Formula; Case; Functional; Remark; Result
amorphous InGaZnO4; "O atom (bonded to 4 In; 2.68 Å from the defect) at interstitial H (charge -1; as H on metal; nearest metals Zn at 1.7 Å, In at 1.8 Å, Zn at 2.8 Å, In at 2.8 Å and Ga at 2.9 Å)"; r2SCAN; "such values missed their lab check; a learned potential made the glass; usually not the lowest form at this charge"; "quadrupole coupling C_Q of ¹⁷O 2.98 MHz; field-gradient asymmetry η 0.73"
a-InGaZnO (In:Ga:Zn = 2:1:2); "In atom (bonded to 6 O; 3.20 Å from the defect) at an O vacancy holding one H (charge +1; as H on metal; the missing O was bonded to 2 Ga and 1 Zn; nearest metals Ga at 1.8 Å, Zn at 2.1 Å, Ga at 2.3 Å, Zn at 2.9 Å and In at 3.2 Å)"; r2SCAN; "such values missed their lab check, which had only other elements; a learned potential made the glass"; "quadrupole coupling C_Q of ¹¹⁵In -267 MHz; field-gradient asymmetry η 0.31"
the gas-phase dissociative ionization e⁻ + ZrF4(NHMe2) → ZrF4⁺ + HNMe2 + 2 e⁻; -; r2SCAN-D4//ωB97X-D3(BJ); not checked against measurements; thermochemical threshold energy at 0 K 14.58 eV
reaction Mo((CH3)3CN)2(N(CH3)2)2* → Mo((CH3)3CN)(N(CH3)2)2* + (CH3)3CN* on Si-terminated tetragonal MoSi2(112); -; rev-vdW-DF2; this method puts whole depositions too far uphill; reaction energy (each species adsorbed separately) -1.83 eV